{"formula": "Ti2VSSe5", "sg": "P3m1", "case": "[11-20], [1-100] shear strain component = +4.5%", "xc": "HSE06+D3(BJ)", "net magnetization [Bohr magnetons per atom]": 0.13}